Compound & Case & Theory & Remark & Result \\
\hline
tetragonal HfO$_2$ (P42/nmc) whose O sites are 1.56% vacant, uncompensated & epitaxially matched to polar-phase (001) at -2% in-plane biaxial strain, oriented to minimize its own energy, Hf$_{32}$O$_{63}$ cell & PBEsol & the same calculation in r2SCAN+rVV10 missed its lab check; functionals disagree widely & mean static relative permittivity at constant strain 80.3; out-of-plane static permittivity at constant strain, with the four-fold axis perpendicular to the film 17.8; minimum principal value of the static relative permittivity tensor at fixed strain 17.8; intermediate principal value of the clamped static dielectric tensor 88.5; highest principal component of the static clamped-strain permittivity 134.6 \\
polar orthorhombic (Pca21) ZrO2 with Er on 6.25% of the cation sites and compensating vacancies on 1.56% of the O sites & (111) film at -2% biaxial strain, one quasi-random Zr30Er2O63 cell & LDA & not checked against measurements & mean static relative permittivity at constant strain 24.4; κ along the surface normal of the film (static, fixed strain) 24.6; mean electronic dielectric constant 5.42; long-axis (a) static dielectric constant, strain-clamped 20.1; ε$_b$ at fixed strain (static) 24.9; low-frequency dielectric constant along [001], the polar axis, at constant strain 28.2 \\
Ti-doped t-ZrO$_2$ (P42/nmc, 6.25% Ti on cation sites) & -2% biaxial strain relative to the polar phase's (111) plane, lowest-energy orientation for this phase, one Zr$_{30}$Ti$_2$O$_{64}$ SQS cell & r2SCAN & the same calculation in r2SCAN+rVV10 missed its lab check; linear only in small fields & mean static relative permittivity at constant strain 44.0; zero-frequency out-of-plane permittivity, strain-clamped, with the fourfold axis roughly 55° from the film normal 53.2; minimum principal value of the static relative permittivity tensor at fixed strain 18.7; intermediate principal value of the clamped static dielectric tensor 46.1; highest principal component of the static clamped-strain permittivity 67.1 \\
Hf$_{0.5}$Zr$_{0.5}$O$_2$:Y,Ga (P21/c monoclinic), Y on 6.25% and Ga on 6.25% of cation sites, compensating vacancies on 3.12% of O sites & zero external stress, random alloy modelled by one Hf$_{14}$Zr$_{14}$Y$_2$Ga$_2$O$_{62}$ SQS & PBEsol & - & mean static relative permittivity at constant strain 19.6; minimum principal value of the static relative permittivity tensor at fixed strain 16.6; intermediate principal value of the clamped static dielectric tensor 21.0; highest principal component of the static clamped-strain permittivity 21.2 \\
a (001) superlattice of rock-salt SrO and BaO & 1 and 1 cation planes in turn, stress-free, space group P4mm, pseudocubic axes a ≤ b, single domain at 0 K and fixed strain & LDA & not checked against measurements; functionals disagree over twofold along one direction; functionals disagree on whether it's polar; the cell is polar, so this may be a frozen ferroelectric's response & mean static relative permittivity 32.8; out-of-plane static dielectric constant 19.8; total (electronic + ionic) dielectric constant along a 39.3; static ε$_r$ along b 39.3; static relative permittivity along the c axis 19.8 \\
tetragonal (P42/nmc) Hf0.5Zr0.5O2 with Gd on 12.5% of the cation sites and compensating vacancies on 3.12% of the O sites & clamped to the polar phase's (111) plane at -2% biaxial strain, in its own lowest orientation, one quasi-random Hf14Zr14Gd4O62 cell & LDA & the same calculation in r2SCAN+rVV10 missed its lab check; the tetragonal cell is distorted, and is tetragonal only on average; nearer to cubic than to tetragonal & mean static relative permittivity at constant strain 27.1; zero-frequency out-of-plane permittivity, strain-clamped, with the fourfold axis roughly 55° from the film normal 29.4; minimum principal value of the static relative permittivity tensor at fixed strain 24.8; intermediate principal value of the clamped static dielectric tensor 26.6; highest principal component of the static clamped-strain permittivity 30.0 \\
a (001) superlattice of rutile TiO2 and HfO2 & 5 and 1 cation planes in turn, stress-free, space group C2/m, the ideal rutile cell's axes a ≤ b, single domain at 0 K and fixed strain & r2SCAN+rVV10 with PBEsol's Born charges and ε∞ & this method missed its lab check; the rutile cell can't hold a distortion that may lower it; a very soft mode makes the permittivity uncertain normal to the layers; undoped rutile TiO2 comes out much too soft & mean static relative permittivity 420; out-of-plane static dielectric constant 500; total (electronic + ionic) dielectric constant along a 378; static ε$_r$ along b 378; static relative permittivity along the c axis 500 \\
rock-salt MgO with 4 Be for Mg in 16 formula units & one quasi-random cell, (111) film clamped to the lattice of NbN, space group P1, pseudocubic axes a ≤ b ≤ c, single domain at 0 K and fixed strain & PBEsol & the same calculation in r2SCAN+rVV10 missed its lab check; the rock-salt cell is probably only metastable; the rock-salt cell is far from its ideal form; for one orientation of the dopants; r2SCAN+rVV10 misses the rise in permittivity seen in real (Be,Mg)O films & mean static relative permittivity 12.9; out-of-plane static dielectric constant 13.8; total (electronic + ionic) dielectric constant along a 6.53; static ε$_r$ along b 7.92; static relative permittivity along the c axis 24.3 \\
TiO$_2$ in the rutile structure with Al on 2 of the Ti sites and 1 O site left vacant in 24 formula units & lowest arrangement found, stress-free, space group Amm2, the ideal rutile cell's axes a ≤ b, single domain at 0 K and fixed strain & LDA & the same calculation in r2SCAN+rVV10 missed its lab check; functionals disagree over twofold along one direction; functionals disagree on whether it's polar; the cell is polar, so this may be a frozen ferroelectric's response; undoped rutile TiO2 comes out much too soft & mean static relative permittivity 170; total (electronic + ionic) dielectric constant along a 110; static ε$_r$ along b 110; static relative permittivity along the c axis 290 \\
ZrO$_2$, tetragonal, S.G. P42/nmc, cation sites 6.25% Y and 6.25% Ta & zero external stress, random alloy modelled by one Zr$_{28}$Y$_2$Ta$_2$O$_{64}$ SQS & r2SCAN+rVV10 & this method missed its lab check & mean static relative permittivity at constant strain 47.1; minimum principal value of the static relative permittivity tensor at fixed strain 20.5; intermediate principal value of the clamped static dielectric tensor 54.6; highest principal component of the static clamped-strain permittivity 66.1 \\
perovskite cell of 8 BaTiO$_3$ units with 1 of its titanium atoms replaced by tin & stress-free R3m reference state, axes a$_{pc}$ ≤ b$_{pc}$ ≤ c$_{pc}$, monodomain at 0 K, fixed-strain boundary conditions & LDA & the same calculation in r2SCAN+rVV10 missed its lab check; the cell is polar, so this may be a frozen ferroelectric's response & mean static relative permittivity 61.0; total (electronic + ionic) dielectric constant along a 61.0; static ε$_r$ along b 61.0; static relative permittivity along the c axis 61.0 \\
Hf$_{0.5}$Zr$_{0.5}$O$_2$:Ga,Ta (12.5 and 12.5 cat%, respectively) in the monoclinic P21/c phase & zero external stress, random alloy modelled by one Hf$_{12}$Zr$_{12}$Ga$_4$Ta$_4$O$_{64}$ SQS & HSE06 & - & mean static relative permittivity at constant strain 19.5; minimum principal value of the static relative permittivity tensor at fixed strain 16.6; intermediate principal value of the clamped static dielectric tensor 20.0; highest principal component of the static clamped-strain permittivity 21.8 \\